Simulation summary

## hydroxylated α-Al₂O₃ (0001) facet with bridge-bonded OH at a surface concentration of 15.3/nm², surface O atom (bonded to H and 2 Al, and to Al of the adsorbate; donating 2 H bonds to O; 0.1 Å above the adsorbate-free surface's top heavy atom) beside intact adsorbed AlH3(NMe3), coverage 0.73 per nm²
r2SCAN on r2SCAN+rVV10 geometries results
Bader charge of O (ground state): -1.56 e
Bader charge of O (with the core hole, counting its charge): -0.98 e

## HfZrO₄ (space group Pc, no. 7), N substitutional on O paired with a Ta substitutional on Hf, polar orthorhombic phase, Hf and Zr in alternate (001) planes, charge +2, on the O site with 2 Hf at 2.04 to 2.13 Å and 1 Zr at 2.17 Å
r2SCAN results
Bader charge of O (one atom 1.4 Å from the defect's centre): -0.90 e
Bader charge of O (one atom 2.1 Å from the defect's centre): -1.29 e
Bader charge of O (one atom 2.2 Å from the defect's centre): -1.29 e
Bader charge of O (one atom 2.5 Å from the defect's centre): -1.30 e
Bader charge of O (one atom 2.7 Å from the defect's centre): -1.32 e
Bader charge of Zr (one atom 2.8 Å from the defect's centre): 2.65 e

## bare hexagonal La₂O₃(0001) surface, O atom (in CHO2; bonded to C, and to La of the surface; accepting an H bond from O) of reacted HCOOH (split into CHO2 (on La) and H (on O)), coverage 0.83 per nm²
r2SCAN on r2SCAN+rVV10 geometries results
remark: other products may be lower
Bader charge of O (ground state): -1.27 e

## baddeleyite-type HfO₂, Sn substitutional on Hf paired with a Sn substitutional on Hf, charge -2
r2SCAN results
Bader charge of O (one atom 5.1 Å from the defect's centre): -1.29 e